Calculated properties

We ran r2SCAN+rVV10 on a 3-atom Ni cluster on TiN(111), with a full layer of O in the places of the next N (lowest heaped or upright form) (remark: an idealized termination) and found that its shortest intracluster Ni–Ni distance is 2.19 Å, its shortest interatomic distance to O in the surface is 1.87 Å, its cluster charge by Bader (QTAIM) partitioning is 0.98 e, its net spin magnetisation of the cluster by Hirshfeld partitioning is 3.2 Bohr magnetons and its E_adh, frozen free-cluster reference (positive = bound) is 3.73 eV.